First-principles data

Calculations on amorphous antimony-selenium (49 at.% Sb and 51 at.% Se) with r2SCAN with HSE06's shift (remark: a learned potential made the glass) yield a real part of the refractive index at 1550 nm of 3.846.
Calculations on a-Zr19.4Ta11.9O68.7 with r2SCAN+rVV10 (remark: a learned potential made the glass) yield a material density of 6.576 g/cm3, an E of 120 GPa, an average cation CN of 6.34, a mean bond length ⟨d⟩ of 2.080 Å and a ΔEf of -3.39 eV per atom.
Calculations on amorphous germanium-arsenic-tellurium-selenium (16 at.% Ge, 5 at.% As, 40 at.% Te and 39 at.% Se) with r2SCAN with HSE06's shift (remark: a learned potential made the glass) yield a real part of the refractive index at 1550 nm of 3.292.
Calculations on amorphous Si66B34 oxynitride with 59% N with r2SCAN+rVV10 (remark: a learned potential made the glass) yield a material density of 2.568 g/cm3, an E of 151 GPa, an average cation CN of 3.66, a mean bond length ⟨d⟩ of 1.628 Å and a ΔEf of -1.65 eV per atom.
Calculations on amorphous antimony-tellurium (31 at.% Sb and 69 at.% Te) with r2SCAN+rVV10 (remark: a learned potential made the glass) yield a material density of 5.862 g/cm3, an E of 20.6 GPa, a mean coordination number (MCN) of 2.63, a mean bond length ⟨d⟩ of 2.901 Å and a ΔEf of 0.0253 eV per atom.
With r2SCAN+rVV10, we obtain for amorphous germanium-antimony-selenium (5 at.% Ge, 27 at.% Sb and 68 at.% Se) (remark: a learned potential made the glass) a material density of 4.953 g/cm3, an E of 19.2 GPa, a mean bond length ⟨d⟩ of 2.569 Å and a ΔEf of -0.137 eV per atom.
With r2SCAN with HSE06's shift, we obtain for amorphous germanium-tellurium-sulfur (46 at.% Ge, 5 at.% Te and 49 at.% S) (remark: a learned potential made the glass; this method failed a lab check: Tauc gap, between like materials) a theoretical Eg (Tauc) of 1.11 eV.
Calculations on amorphous Ga29In29Si29Zn13 oxide with r2SCAN with HSE06's shift (remark: a learned potential made the glass) yield a theoretical Eg (Tauc) of 3.30 eV and a real part of the refractive index at 633 nm of 1.826.
Calculations on amorphous antimony-tellurium-sulfur (35 at.% Sb, 27 at.% Te and 38 at.% S) with r2SCAN+rVV10 (remark: a learned potential made the glass) yield a material density of 4.877 g/cm3, an E of 21.9 GPa, a mean bond length ⟨d⟩ of 2.642 Å and a ΔEf of -0.115 eV per atom.
With r2SCAN+rVV10, we obtain for a-Hf13.6Nb11.3La5.8Si1.6O67.6 (remark: a learned potential made the glass) a material density of 6.599 g/cm3, an E of 98.5 GPa, an average cation CN of 6.14, a mean bond length ⟨d⟩ of 2.130 Å and a ΔEf of -3.38 eV per atom.
With r²SCAN, we obtain for amorphous W45Al28Nb27 (remark: a learned potential made the glass) a material density of 11.50 g/cm3, a mean coordination number (MCN) of 12.4, a mean bond length ⟨d⟩ of 2.877 Å and a ΔEf of 0.117 eV per atom.
With a learned potential, we obtain for a-Al15.3Y11.3Si11.1O62.2 a mass density ρm of 3.487 g/cm3, a number density of atoms of 76.98 atoms/nm³ and an average cation coordination of 4.911.